Computed values

compound, space group, case, functional, remark, result
YNi2Ge2, I4/mmm, r²SCAN geometry, PBEsol + Boltzmann transport with a constant mean free path, the same calculation in r2SCAN missed its lab check, "apparent carrier concentration from the magnitude of the mean Hall coefficient at 295 K 18.7 ×10²² cm⁻³; μ_Hall/ℓ (T = 295 K, MFP ℓ in nm) 0.301 cm² V⁻¹ s⁻¹"
a shorted capacitor of wurtzite Al0.67Sc0.33N (0001) between Al(111) electrodes, -, "8 cation planes thick, ordered alloy with zigzag chains of the rarer cation, fcc Al strained to fit the film, abrupt single-domain model, with 1/3 N added for each outermost cation at its top interface, polarized away from the top interface", HSE06 band edges on the r2SCAN+rVV10 line-up, this method missed its lab check; an electrode reconstructed, electron Schottky barrier height with polarization pointing away from the interface 1.18 eV; Φn (P pointing toward the interface) 1.48 eV; hole Schottky barrier height with polarization pointing away from the interface 3.09 eV; hole injection barrier at the electrode to which the polarization points 2.79 eV